Experiment gives B6P (R-3m) a thermal conductivity of 38 W/(m K) (boron carbide type, polycrystal, 300 K) and a thermal conductivity of 0.38 W/(cm K) (rhombohedral). boron subphosphide (B6P) in R-3m, No. 166 (300 K) was studied in r2SCAN meta-GGA, where its lattice thermal conductivity (a) equals 210 W/(m K), its lattice thermal conductivity (b) equals 210 W/(m K) and its lattice thermal conductivity (c) equals 190 W/(m K). Within r2SCAN meta-GGA, β-cerium disulfide (300 K) is found to have a lattice thermal conductivity (a) of 3.0 W/(m K), a lattice thermal conductivity (b) of 2.2 W/(m K) and a lattice thermal conductivity (c) of 3.0 W/(m K).